Computed values

(101) surface of α-cristobalite SiO2 with a single-silanol density of 4.9 nm⁻², Fe atom (in C5H5FeO3; bonded to 3 C, and to 2 O of the surface) of the adsorbed product of the step O-Fe(C5H5)* + O3 → O-Fe(C5H5O3)* (earlier: FeCp2 binds at O-H and loses Cp as CpH), θ = 0.61 nm⁻² by r2SCAN ΔSCF on r2SCAN+rVV10 geometries (remark: not checked against measurements; the product may have lower forms; less sure, as electrons probably drifted into a level that the hole pulls down; about the mean of a spin-split line; less sure for a transition metal in a compound) => core-level Fe 2p3/2 binding-energy shift (relative to Fe bonded to 10 C in gaseous FeCp2) 0.94 eV, final-state (screening) part of the Fe 2p3/2 shift (relative to Fe bonded to 10 C in gaseous FeCp2) -0.09 eV